Simulation summary

DFT (PBEsol) run on NiAu2Ga4Ge2 (P-3m1) finished: shear modulus = 19 GPa, elastic modulus = 53 GPa
r2SCAN meta-GGA run on Li2As7Te12 (Cm) finished: average volume per atom = 28.4 Å³/atom